{"compound": "Ti3MnCo4", "space_group": "R-3m", "system": "(11-20) facet, slab: large", "method": "RPBE", "E_ads(Cl) from RPBE [eV]": -1.96, "*OH adsorption energy ΔE from RPBE [eV]": -1.49, "Cl adsorption energy minus OH adsorption energy (RPBE) [eV]": -0.47}
{"compound": "Y3Fe5O12", "space_group": "Ia-3d", "system": "element: O, face: (1 1 0)", "method": "r2SCAN+U", "formation energy of a surface O vacancy [eV]": 1.13}
{"compound": "Ba5Y8Zn4O21", "space_group": "I4/m", "method": "r2SCAN+rVV10", "E_form [eV per atom]": -3.22}
{"compound": "AgIn3As2Te2", "space_group": "P-4m2", "method": "r2SCAN", "theoretical density [g/cc]": 5.71, "ΔE vs. competing phases [meV/atom]": 11, "cohesive energy (E_coh) [eV per atom]": 2.91}
{"compound": "HfSnO3", "space_group": "R-3", "method": "r2SCAN+rVV10", "shear modulus μ [GPa]": 25, "Young's modulus of elasticity [GPa]": 63}
{"compound": "Pb31GeSe32", "space_group": "R3m", "method": "r2SCAN+rVV10", "mean atomic volume [Å³ per atom]": 28.9}
{"compound": "Cd5Te4Se", "space_group": "I-4", "method": "r2SCAN+rVV10", "mean atomic volume [Å³ per atom]": 33.2}
{"compound": "Y4C7", "space_group": "P21/c", "system": "neutral C vacancy", "method": "r2SCAN", "vacancy formation energy of the most electronegative element [eV]": 1.27, "net moment change per monovacancy (ΔM_vac) [Bohr magnetons]": 0.00}